Calculated properties

Li2SeI6 in #148, 2D form, layer number N = 1 / PBEsol+D3(BJ) / electron affinity (EA) 4.43 eV
potassium trisulfide in #36, (1 0 0) face, 7.2 Å thick layer / LDA / electron affinity (EA) 2.83 eV
In4GaPSb4 in Cm, (010) surface, 8.9 Å film / r²SCAN+D3(BJ) / electron affinity (EA) 3.75 eV
CdCo2F6 in #162, (10-11) face, 13.2 Å thick layer / BLYP / electron affinity (EA) 4.97 eV
InAlS2 in Ima2, (010) surface, 18.0 Å film / mBEEF / electron affinity (EA) 3.63 eV
ordered Ga0.5Al0.5P0.25Sb0.75 in #8, (0 1 0) face, 4.2 Å thick layer / HSE06 / electron affinity (EA) 3.46 eV
Sn3S4Se2, sheet / PBEsol / electron affinity (EA) 5.22 eV
Mo2VSe5Te in #8, 2D form, layer number N = 1 / BEEF-vdW (remark: doubtful) / electron affinity (EA) 5.53 eV